Calculated properties

| compound | symmetry | theory | largest atomic magnetic moment [μB] | net magnetization [T] | energy gain of the FM state over the most stable alternative spin configuration [meV per magnetic atom] |
|---|---|---|---|---|---|
| Cu2PtCl6 | C2/m | r2SCAN+rVV10 | 0.56 | 0.00 | -9 |